compound & symmetry & method & result \\
\hline
HfNbCN & R3m, rhombohedral & SCAN & density of states within about 0.2 eV of the Fermi level 0.325 states/eV per atom; mean Fermi velocity 6.781 10⁵ m/s \\
In$_4$Al$_2$N$_4$AsP & Cm, monoclinic & r2SCAN & shortest distance from As to its first shell of neighbours 2.363 Å; longest distance from As to its first shell of neighbours 2.570 Å \\